Q: What does r2SCAN meta-GGA give for N3Ti2Zr in P-3m1?
A: The length of lattice vector a is 3.081 Å and the lattice parameter c is 15.10 Å.

Q: What does r2SCAN meta-GGA give for As substituting for Sb (site 2 of 6) in In3Ga5Sb8 in Pmm2 (1 in 16)?
A: The length of lattice vector a is 4.450 Å, the unit-cell parameter b is 8.914 Å, the lattice parameter c is 12.41 Å, the avg. dopant–NN distance (4 neighbors) is 2.584 Å and the relative change in volume per atom is -1.412 %.

Task: estimate the r2SCAN meta-GGA result for Pd_Ru in RuSiY in P4/nmm (1 in 8).
Answer: length of lattice vector a 4.173 Å, lattice parameter c 6.587 Å, avg. dopant–NN distance (4 neighbors) 2.508 Å and relative change in volume per atom -0.333 %

Task: estimate the HSE06 hybrid DFT result for Ti substituting for Nb in LiSc2NbO6 in R3 (1 in 4).
Answer: length of lattice vector a 5.256 Å, lattice parameter c 14.36 Å, avg. dopant–NN distance (6 neighbors) 1.974 Å and relative change in volume per atom -0.948 %

Q: What does r2SCAN meta-GGA give for HfIn2MnO6 in R3?
A: The length of lattice vector a is 5.448 Å and the lattice parameter c is 14.54 Å.

Task: estimate the r2SCAN meta-GGA result for Ga_Al (next to 4 Al, 4 Nb and 4 Ti) in Al3MoNbTi3 in P4mm (1 in 12).
Answer: length of lattice vector a 3.848 Å, lattice parameter c 8.757 Å, avg. dopant–NN distance (12 neighbors) 2.903 Å and relative change in volume per atom -0.124 %

Q: What does r2SCAN meta-GGA give for In_Pd (next to 4 Al and 8 Pd) in AlPd6Ta in P4/mmm (1 in 24)?
A: The length of lattice vector a is 3.939 Å, the lattice parameter c is 7.749 Å, the avg. dopant–NN distance (12 neighbors) is 2.835 Å and the relative change in volume per atom is 1.216 %.

Q: What does r2SCAN meta-GGA give for Al_Ga (site 5 of 7) in As3Ga7P3Sb in R3m (1 in 21)?
A: The length of lattice vector a is 3.988 Å, the lattice parameter c is 68.50 Å, the avg. dopant–NN distance (4 neighbors) is 2.427 Å and the relative change in volume per atom is 0.035 %.